magnesium orthostannate (space group Cmc21) was studied in N12-SX, where its theoretical energy gap equals 4.60 eV.